Q: What does r2SCAN, of the electrons alone, at long wavelengths give for InKTe2 in I4/mcm?
A: The optical birefringence is 0.460 and the n is 2.621.

Task: estimate the DFT (PBEsol) result for GaBeCa in P-6m2.
Answer: formation energy -0.17 eV per atom

Q: What does DFT (r2SCAN) give for In2Ca5Sb6 in Pbam?
A: The magnetic moment is 0.00 μB/atom.

Task: estimate the DFT (r2SCAN) result for Nb6Hg6O19Se2 in I41/amd.
Answer: average volume per atom 13.9 Å³/atom